Computed values

When a neutral Vac_Pd center in Pt2Pd in #139 (27-atom cell) is calculated with r2SCAN meta-GGA, the density of states N(E) averaged over approximately EF ± 0.4 eV is 1.412 states/eV per atom.